First-principles data

additional H atom in a-W₂C, in one cell, at the most stable site, with nearby atoms W 1.86, W 1.86, W 1.89 Å away, without zero-point energy by RPBE on rescaled r²SCAN geometries (remark: not checked against measurements; a learned potential made the glass) -> solution energy at the most stable site (per atom, from H2 gas) -0.08 eV
an extra H atom in amorphous Ti47N33O20, in one cell, at the most stable site, with nearby atoms Ti 1.84, Ti 1.92, Ti 1.95, Ti 2.19 Å away, without zero-point energy by DFT-r2SCAN (remark: not checked against measurements; a learned potential made the glass) -> solution energy at the most stable site (per atom, from H2 gas) -0.52 eV
additional O atom in a-W₅₀Si₂₀N₃₀, in one cell, at the most stable site, with nearby atoms Si 1.65, W 2.00, W 2.15 Å away, without zero-point energy by PBEsol on rescaled r²SCAN geometries (remark: not checked against measurements; a learned potential made the glass) -> solution energy at the most stable site (per atom, from triplet O2 gas) -2.93 eV
an extra C atom in amorphous Mo2C, in one cell, at the most stable site, with nearby atoms Mo 2.12, Mo 2.13, Mo 2.17, Mo 2.19, Mo 2.26, Mo 2.34 Å away, without zero-point energy by DFT-r2SCAN (remark: not checked against measurements; a most stable site has a host atom moved to another place, and a lower one may have been missed; a learned potential made the glass) -> solution energy at the most stable site (per atom, from diamond) -0.31 eV
additional Br atom in a-Ti₃₅Si₂₂N₄₃, mean over cells, without zero-point energy by RPBE on rescaled r²SCAN geometries (remark: not checked against measurements; a site's energy may be too low, if the glass itself settled; a most stable site has a host atom moved to another place, and a lower one may have been missed; the glass itself settled at a site, which makes this unsure; a learned potential made the glass) -> solution energy at the most stable site (per atom, from Br2 gas) -0.45 eV
an extra O atom in amorphous Ir45Ta55, in one cell, at the most stable site, with nearby atoms Ta 2.10, Ta 2.12, Ta 2.16, Ta 2.23, Ta 2.50 Å away, without zero-point energy by RPBE on rescaled r²SCAN geometries (remark: not checked against measurements; the glass itself settled at a site, which makes this unsure; a most stable site has a host atom moved to another place, and a lower one may have been missed; a learned potential made the glass) -> solution energy at the most stable site (per atom, from triplet O2 gas) -3.48 eV
additional Br atom in a-WN, mean over cells, without zero-point energy by RPBE on rescaled r²SCAN geometries (remark: not checked against measurements; a site's energy may be too low, if the glass itself settled; a most stable site has a host atom moved to another place, and a lower one may have been missed; the glass itself settled at a site, which makes this unsure; a learned potential made the glass) -> solution energy at the most stable site (per atom, from Br2 gas) 0.89 eV
additional Cl atom in a-TiSi, in one cell, at the most stable site, with nearby atoms Ti 2.35, Ti 2.39, Ti 2.49, Ti 2.53, Ti 2.67 Å away, without zero-point energy by DFT-r2SCAN (remark: not checked against measurements; a most stable site has a host atom moved to another place, and a lower one may have been missed; a learned potential made the glass) -> solution energy at the most stable site (per atom, from Cl2 gas) -0.42 eV
an extra B atom in amorphous Ti60Ni40, in one cell, at the most stable site, with nearby atoms Ni 2.12, Ni 2.17, Ti 2.32, Ti 2.39, Ti 2.44, Ti 2.45, Ti 2.53, Ti 2.56, Ti 2.59 Å away, without zero-point energy by DFT-r2SCAN (remark: not checked against measurements; a most stable site has a host atom moved to another place, and a lower one may have been missed; a learned potential made the glass) -> solution energy at the most stable site (per atom, from α-rhombohedral B) -1.74 eV
additional He atom in a-Ti₃₅Al₁₅N₅₀, mean over cells, without zero-point energy by PBEsol on rescaled r²SCAN geometries (remark: not checked against measurements; the glass itself settled at a site, which makes this unsure; a most stable site has a host atom moved to another place, and a lower one may have been missed; a learned potential made the glass) -> solution energy at the most stable site (per atom, from He gas) 0.62 eV
an extra B atom in amorphous Ta2N, in one cell, at the most stable site, with nearby atoms Ta 2.30, Ta 2.33, Ta 2.40, Ta 2.42, Ta 2.43, Ta 2.44, Ta 2.56, Ta 2.62 Å away, without zero-point energy by RPBE on rescaled r²SCAN geometries (remark: not checked against measurements; a site's energy may be too low, if the glass itself settled; a most stable site has a host atom moved to another place, and a lower one may have been missed; a learned potential made the glass) -> solution energy at the most stable site (per atom, from α-rhombohedral B) -1.81 eV
an extra H atom in amorphous Ta50Si20N30, in one cell, at the most stable site, with nearby atoms Ta 1.88, Ta 1.91, Ta 1.95 Å away, without zero-point energy by RPBE on rescaled r²SCAN geometries (remark: not checked against measurements; a learned potential made the glass) -> solution energy at the most stable site (per atom, from H2 gas) -0.08 eV